DFT results

* electron-induced ion-pair dissociation of gaseous FeF$_{2}$(CO)$_{3}$ into CO⁺ and FeF$_{2}$(CO)$_{2}$⁻: PBE0-D3(BJ)//ωB97X-D3(BJ) (remark: not checked against measurements; a ground state's spin is unsure) thermochemical threshold energy at 0 K 12.17 eV